* reaction Rh(CH2CHCHCH2)(Cp)* → Rh(CH2CHCCH2)(Cp)* + H* on Rh(211) precovered with 11.2 H per nm², 1.78 nm² cell: rev-vdW-DF2 (remark: this method missed its lab check on clean surfaces' barriers) activation energy (Ea) relative to the adsorbed reactant state 0.56 eV, apparent activation energy relative to the gas-phase reactant -2.28 eV
* dissociation of adsorbed C2 into 2 C adatoms on Al-terminated Al3Ti(110): optB88-vdW//rev-vdW-DF2 (remark: the same calculation in rev-vdW-DF2 missed its lab check; the saddle has no imaginary mode on a rigid slab) activation energy (Ea) relative to the adsorbed reactant state 1.25 eV